Simulation summary

Crystal; Symmetry; System; Theory; Remark; Result; observed
Ba3SeO6; R-3; -; SevenNet-l3i5 (machine-learned potential); without LO-TO splitting; top optical phonon 649 cm⁻¹; -
Hf4VCN4; I4mm; -; DFT-r2SCAN; doubtful: the run may have ended in a false, metastable or unconverged electronic or spin state; net moment 0.00 μB per atom; -
Fe₆PtPd; Fm3̄m; -; EAM (force field); -; bulk modulus 144 GPa; -
Ti2TaV3C4; P-3m1; -; PBEsol+DMFT; -; "largest lasting moment of a d shell in the paramagnet 0.584 μB; largest instantaneous moment of a d shell 1.867 μB; mass enhancement of the quasiparticles 1.541"; -
Ga3AlPAs3; Pmm2; -; DFT-r2SCAN; -; volume 22.1 Å³ per atom; -
W2Re2Se5Te3; P3m1; -; TM; -; net moment 0.05 μB per atom; -
BaScRhO₆; P3̄1c; under biaxial strain of -3% in the (0001) plane, other dimensions fixed; DFT-PBEsol; -; net moment 0.21 μB per atom; -
Pb₂SiO₄; Pnma; -; DFT-r2SCAN; -; energy of formation -2.07 eV per atom; Pb2SiO4 (phase not stated): formation enthalpy = -312.7 kcal/mol (298 K)
CuAu₂AgIn₂; R3m; -; DFT-r2SCAN; -; volume 21.0 Å³ per atom; -
tetragonal MoGe₂; -; under uniaxial strain of +1.6% in the [110] direction, other dimensions fixed; MACE-MPA-0 (machine-learned potential); -; "energy relative to the unstrained cell 3.985 meV/atom; uniaxial stress, positive in tension 4.891 GPa"; -
MnFeCo₆; Pmmm; -; DFT-r2SCAN; -; "density of states within about 0.4 eV of the Fermi level 0.779 states/eV per atom; spin polarisation near the Fermi level -65.28 %; largest spin moment on one atom 3.552 μB"; -
TeAsI; C2; -; MS1; doubtful: it includes the strain energy of another functional's geometry; energy relative to the P21/m order 89.18 meV/atom; -